Simulation summary

compound & symmetry & theory & result \\
\hline
C$_{5}$H$_{8}$AgBrN$_{2}$ & C2/m & hybrid DFT (HSE06) & calculated electronic band gap 3.62 eV \\
Fe3 Ga2 La5 & I2$_{1}$3 & DFT (r2SCAN) & volume 24.3 Å3/atom \\
OsCl4F2 & P-1 & r2SCAN+rVV10 & μ_Os 0.91 μ_B; μ_F 0.12 μ_B \\
Al1 La4 Sn3 & Pmm2 & DFT (r2SCAN) & average QTAIM charge of La 1.28 e; average QTAIM charge of Al -0.68 e; average QTAIM charge of Sn -1.48 e \\
N2 O5 Zr4 & P1 & DFT (r2SCAN) & calculated electronic band gap 2.90 eV \\
Fe1 Mn3 O14 Sr6 & Amm2 & r2SCAN+U & average QTAIM charge of Sr 1.60 e; average QTAIM charge of Mn 1.99 e; average QTAIM charge of Fe 1.96 e; average QTAIM charge of O -1.25 e \\
Y3Bi2As & P-3m1 & r2SCAN+rVV10 & L* (CIELAB colour) 70; colour parameter a* 1; CIELAB b* 2; CIE 1976 a,b chroma 2 \\
K2Pt(SeO3)2 & C2/m & r2SCAN+rVV10 & average QTAIM charge of K 0.87 e; average QTAIM charge of Pt 0.90 e; average QTAIM charge of Se 2.00 e; average QTAIM charge of O -1.11 e \\
Am1 Cs5 O6 & C2/m & r2SCAN shifted to the HSE06 gap & calculated absorption onset energy minus bandgap 0.09 eV; direct optical absorption onset E$_{onset}$ at 10 μm⁻¹ 2.91 eV; α$_{direct}$ at λ = 589 nm 2.2 per μm; photovoltaic efficiency limit of a 0.5 μm film from direct optical transitions 8.2 % \\
Al1 La1 Mg1 Zn2 & I$\bar{4}$m2 & DFT (r2SCAN) & ε$_{2}$^inter(0.5 eV) 47; ε$_{2}$^inter(0.75 eV) 49; ε$_{2}$^inter(1 eV) 26; ε$_{2}$^inter(1.25 eV) 21; ε$_{2}$^inter(1.5 eV) 24; ε$_{2}$^inter(2 eV) 22 \\
lead selenite & P2$_{1}$/m & r2SCAN + spin-orbit coupling & spin splitting ΔE$_{VB}$ 0.00 meV; valence-band linear Rashba/Dresselhaus spin-splitting coefficient 0.00 eV Å; conduction-electron spin splitting 0.00 meV; CB spin-splitting coefficient α 0.00 eV Å \\
La3Y2Au3 & Immm & DFT (r2SCAN) & K$_{0}$ 58 GPa \\
Ga1 Na1 S4 Si1 & Cmcm & DFT (r2SCAN) & formation enthalpy -0.96 eV/atom \\
Ca1 Rb2 Te4 Th1 & P2/m & r2SCAN + spin-orbit coupling & electronic band gap at the r2SCAN+SOC level 1.51 eV \\
Cl1 La1 Nb2 O6 & Pnma & DFT (r2SCAN) & K$_{0}$ 113 GPa \\
Ga4 Ir3 La2 Pd1 & P$\bar{4}$m2 & DFT (r2SCAN) & ε$_{2}$^inter(0.5 eV) 77; ε$_{2}$^inter(0.75 eV) 56; ε$_{2}$^inter(1 eV) 36; ε$_{2}$^inter(1.25 eV) 25; ε$_{2}$^inter(1.5 eV) 22; ε$_{2}$^inter(2 eV) 16 \\